Simulation summary

- Pt2Pd4La9 in P1, #1: SevenNet-l3i5 (machine-learned potential) shear modulus (Hill average) 5.01 GPa, Young's modulus (Hill average) 14.52 GPa, highest zone-centre vibration of the computed cell 115.5 cm⁻¹, energy of mixing from La3Pt2 and La3Pd2 in the R-3 structure -2.190 meV/atom, Poisson's ratio (Hill average) 0.447, longitudinal speed of sound in a polycrystal 2.554 km/s